With hybrid DFT (HSE06), we obtain for GaAl$_3$O$_6$ (space group #33) a ΔE$_f$ of -2.83 eV per atom.
With DFT (r2SCAN), we obtain for BiSc$_3$(BO$_3$)$_4$ (space group #15) a ΔE$_f$ of -2.95 eV per atom.
Calculations on La2Pt4In3 (space group Cmce) with DFT (r2SCAN) yield a ΔE$_f$ of -0.95 eV per atom.
Calculations on TiVC$_2$ (space group #166) with r2SCAN+rVV10 yield a ΔE$_f$ of -0.80 eV per atom.
With r2SCAN+rVV10, we obtain for Tb2Br3 (space group C2/m) a ΔE$_f$ of -1.77 eV per atom.
Calculations on FePd$_6$ (space group #12) with DFT (r2SCAN) yield a ΔE$_f$ of -0.11 eV per atom.
With DFT (r2SCAN), we obtain for Mn$_2$Ga$_2$C (space group #194) a ΔE$_f$ of -0.10 eV per atom.
Calculations on Li2CdSiS4 (space group Pmn21) with DFT (r2SCAN) yield a ΔE$_f$ of -1.14 eV per atom.
Calculations on Y$_3$Sc$_7$O$_{14}$ (space group #1) with DFT (r2SCAN) yield a ΔE$_f$ of -3.73 eV per atom.
Calculations on Nd$_3$GdAl$_4$O$_{12}$ (space group #6) with DFT (r2SCAN) yield a ΔE$_f$ of -3.59 eV per atom.
Calculations on RbRa27In24OSe19 (space group Cm) with r2SCAN+rVV10 yield a ΔE$_f$ of -1.45 eV per atom.
Calculations on UReB$_4$ (space group #174) with DFT (r2SCAN) yield a ΔE$_f$ of -0.43 eV per atom.
Calculations on Th$_8$C$_7$O (space group #225) with DFT (r2SCAN) yield a ΔE$_f$ of -0.78 eV per atom.
Calculations on Na$_2$DyReO$_6$ (space group #14) with PBE0 yield a ΔE$_f$ of -2.22 eV per atom.
Calculations on Ga$_4$SbAs$_3$ (space group #156) with r2SCAN+rVV10 yield a ΔE$_f$ of -0.34 eV per atom.
With HSE06+D3, we obtain for HgZnBiI (space group #51) a ΔE$_f$ of -0.13 eV per atom.
With DFT (r2SCAN), we obtain for Ag$_{12}$RuO$_4$(PO$_4$)$_3$ (space group #196) a ΔE$_f$ of -1.00 eV per atom.
Calculations on FeRuP (space group #189) with DFT (r2SCAN) yield a ΔE$_f$ of -0.40 eV per atom.
Calculations on LaZr2VO8 (space group I-42m) with DFT (r2SCAN) yield a ΔE$_f$ of -3.41 eV per atom.
Calculations on Pt4Zn5 (space group I4/mmm) with DFT (r2SCAN) yield a ΔE$_f$ of -0.39 eV per atom.
With DFT (r2SCAN), we obtain for Be$_3$Ta$_2$N$_4$ (space group #194) a ΔE$_f$ of -1.16 eV per atom.
With HSE06+D3, we obtain for orthorhombic SiS2 (space group Ibam) a ΔE$_f$ of -0.74 eV per atom. In experiments on it, the formation enthalpy is -0.8658 eV/atom (298 K).
With DFT (r2SCAN), we obtain for LiMgHf$_2$B$_6$ (space group #160) a ΔE$_f$ of -0.68 eV per atom.
Calculations on La$_6$Mg$_{19}$Al$_4$ (space group #216) with DFT (r2SCAN) yield a ΔE$_f$ of -0.17 eV per atom.